low-density amorphous InGaZnO4 (4.75 g/cm³), In atom (bonded to 4 O at 2.06 to 2.09 Å), quenched structure 8, no defects by LAK on r2SCAN geometries (remark: such values missed their lab check, which had only other elements; a learned potential made the glass) → quadrupole coupling C_Q of ¹¹⁵In 307 MHz
restructured amorphous SiO2 surface bearing OH groups following uptake of 5.5 HF per nm², removal of one surface atom as SiF4(g), lateral cell area of 1.45 nm² by r2SCAN+rVV10 (remark: not checked against measurements; a rebuilt layer, which a real surface needn't reach; an upper bound; one patch of a glass that a learned potential made) → removal energy (at the easiest site found, with any ligands taken from the surface) 3.89 eV